TiCo2Al2 (No. 107), germanium at the aluminum position (8-fold site), doped with 10% germanium; DFT-PBE; density of states within about 0.4 eV of the Fermi level: 0.783 states/eV per atom
Li18Si3Ge5 (P3m1); DFT-r2SCAN; density of states within about 0.4 eV of the Fermi level: 0.195 states/eV per atom
NbMoN2 (No. 187), tungsten at the molybdenum position, sublattice concentration 1/9; DFT-PBEsol; density of states within about 0.4 eV of the Fermi level: 0.537 states/eV per atom
Pt3CuAl4 (No. 146), neutral vacant copper site, supercell of 32 atoms; DFT-PBEsol (remark: doubtful); density of states within about 0.4 eV of the Fermi level: 0.186 states/eV per atom
Hf2Zr3N5 (C2/m); DFT-PBE; density of states within about 0.4 eV of the Fermi level: 0.330 states/eV per atom
MnFeCo3Ni3 (No. 115), copper at the cobalt position (next to 4 Co, 4 Fe and 4 Ni), doped with 8.33% copper; AM05; density of states within about 0.4 eV of the Fermi level: 1.214 states/eV per atom; spin polarisation near the Fermi level: -2.24 %; net spin moment of the cell: 42.97 μB; largest spin moment on one atom: 2.634 μB
ZrWAl6 (No. 12), neutral hydrogen at an interstitial site, +1% biaxial strain in the (001) plane ({101} in the parent tetragonal cell), 24-atom supercell; revTPSS; density of states within about 0.4 eV of the Fermi level: 0.317 states/eV per atom
Si4CGe3 (No. 1); DFT-PBE; density of states within about 0.4 eV of the Fermi level: 0.097 states/eV per atom